Calculated properties

compound & space group & theory & ΔH_f [eV/atom] \\
\hline
BeHgZn2S4 & R3m & SevenNet-l3i5 (machine-learned potential) & -0.6 \\